First-principles data

## Mg<sub>15</sub>Ag [No. 187]
DFT (r2SCAN) results
real relative permittivity (n² − k²) at 633 nm: -34
Im(ε) at 633 nm: 10

## Mg4PdAg [F-43m]
DFT (r2SCAN) results
real relative permittivity (n² − k²) at 633 nm: -21
Im(ε) at 633 nm: 17

## Pd5InSi [P4/mmm]
DFT (r2SCAN) results
real relative permittivity (n² − k²) at 633 nm: -7.4
Im(ε) at 633 nm: 28

## HfPt<sub>9</sub>Al<sub>2</sub> [No. 123]
DFT (r2SCAN) results
real relative permittivity (n² − k²) at 633 nm: 19
Im(ε) at 633 nm: 33

## Sr2Au3ZnIn4 [P-4m2]
DFT (r2SCAN) results
real relative permittivity (n² − k²) at 633 nm: -15
Im(ε) at 633 nm: 20

## HfAuGa [No. 187]
DFT (r2SCAN) results
real relative permittivity (n² − k²) at 633 nm: 14
Im(ε) at 633 nm: 24

## La<sub>5</sub>Se<sub>7</sub> [No. 12]
r2SCAN+rVV10 results
real relative permittivity (n² − k²) at 633 nm: 6.9
Im(ε) at 633 nm: 0.71

## HfZrGe<sub>4</sub> [No. 38]
DFT (r2SCAN) results
real relative permittivity (n² − k²) at 633 nm: 6.5
Im(ε) at 633 nm: 28

## TiTa<sub>2</sub>Rh<sub>5</sub> [No. 55]
DFT (r2SCAN) results
real relative permittivity (n² − k²) at 633 nm: 13
Im(ε) at 633 nm: 27

## La<sub>4</sub>Pd<sub>5</sub>Au<sub>2</sub> [No. 10]
DFT (r2SCAN) results
real relative permittivity (n² − k²) at 633 nm: 3.0
Im(ε) at 633 nm: 12

## Sr2Pt3AuAs4 [P-4m2]
DFT (r2SCAN) results
real relative permittivity (n² − k²) at 633 nm: -3.4
Im(ε) at 633 nm: 9.8

## Sc<sub>3</sub>Mg<sub>4</sub>Au<sub>4</sub> [No. 71]
DFT (r2SCAN) results
real relative permittivity (n² − k²) at 633 nm: -9.4
Im(ε) at 633 nm: 15

## Cu<sub>4</sub>GaGe [No. 63]
DFT (r2SCAN) results
real relative permittivity (n² − k²) at 633 nm: -17
Im(ε) at 633 nm: 16

## YCu<sub>5</sub> [No. 216]
DFT (r2SCAN) results
real relative permittivity (n² − k²) at 633 nm: -3.3
Im(ε) at 633 nm: 22

## VRhAl<sub>5</sub> [No. 123]
DFT (r2SCAN) results
real relative permittivity (n² − k²) at 633 nm: 3.1
Im(ε) at 633 nm: 18

## La4ZnSe2S [P2/m]
r2SCAN+rVV10 results
real relative permittivity (n² − k²) at 633 nm: -2.8
Im(ε) at 633 nm: 5.7

## Sr<sub>4</sub>MgTi<sub>3</sub>O<sub>12</sub> [No. 229]
DFT (r2SCAN) results
real relative permittivity (n² − k²) at 633 nm: 3.0
Im(ε) at 633 nm: 0.22

## Sr2Ag2BiAs [P-6m2]
r2SCAN+rVV10 results
real relative permittivity (n² − k²) at 633 nm: 19
Im(ε) at 633 nm: 7.4

## WRhP<sub>2</sub> [No. 194]
DFT (r2SCAN) results
real relative permittivity (n² − k²) at 633 nm: 9.4
Im(ε) at 633 nm: 17

## Ag<sub>3</sub>Au<sub>4</sub>Al [No. 123]
DFT (r2SCAN) results
real relative permittivity (n² − k²) at 633 nm: -20
Im(ε) at 633 nm: 11

## Ba3Cu2Ga9 [Immm]
DFT (r2SCAN) results
real relative permittivity (n² − k²) at 633 nm: -3.1
Im(ε) at 633 nm: 30

## NbWMo [No. 12]
DFT (r2SCAN) results
real relative permittivity (n² − k²) at 633 nm: -2.5
Im(ε) at 633 nm: 25

## LaRhSn<sub>5</sub> [No. 123]
DFT (r2SCAN) results
real relative permittivity (n² − k²) at 633 nm: -3.9
Im(ε) at 633 nm: 30

## RhAgZn<sub>2</sub> [No. 123]
DFT (r2SCAN) results
real relative permittivity (n² − k²) at 633 nm: -4.7
Im(ε) at 633 nm: 17

## LaMgNiZn<sub>2</sub> [No. 44]
DFT (r2SCAN) results
real relative permittivity (n² − k²) at 633 nm: -5.4
Im(ε) at 633 nm: 18

## BaPd<sub>2</sub>InSn [No. 129]
DFT (r2SCAN) results
real relative permittivity (n² − k²) at 633 nm: -13
Im(ε) at 633 nm: 11

## WMoCo2P4 [P-6m2]
DFT (r2SCAN) results
real relative permittivity (n² − k²) at 633 nm: 4.9
Im(ε) at 633 nm: 20

## Mg<sub>4</sub>RhPt<sub>3</sub> [No. 123]
DFT (r2SCAN) results
real relative permittivity (n² − k²) at 633 nm: -15
Im(ε) at 633 nm: 16

## La6ScAg5 [Cmmm]
DFT (r2SCAN) results
real relative permittivity (n² − k²) at 633 nm: -5.2
Im(ε) at 633 nm: 14

## La<sub>2</sub>Os<sub>2</sub>Ge<sub>2</sub>C [No. 12]
DFT (r2SCAN) results
real relative permittivity (n² − k²) at 633 nm: 7.9
Im(ε) at 633 nm: 15

## Ti<sub>3</sub>Ir<sub>3</sub>Ge<sub>2</sub>Si [No. 189]
DFT (r2SCAN) results
real relative permittivity (n² − k²) at 633 nm: 9.5
Im(ε) at 633 nm: 24

## Sc<sub>2</sub>HfPd<sub>5</sub> [No. 55]
DFT (r2SCAN) results
real relative permittivity (n² − k²) at 633 nm: -0.20
Im(ε) at 633 nm: 15